DFT results

- ordinary Si–O bond in the vicinity of the interface of amorphous Y2O3 on amorphous SiO2, 0.7 Å into the amorphous SiO2 from interface 1, total charge 0, reaction: among the atoms of Si-O + a free H atom, a step that breaks Y-O, Y-O and Si-O and forms Y-O, Y-O, Y-O and O-H: DFT (r2SCAN) (remark: one path at one site in one model; a more direct path may be much lower; an end point may not be fully relaxed; may include a change elsewhere in the stack; not checked against measurements) energy of the transition state relative to the neutral site alone and a free H atom 1.14 eV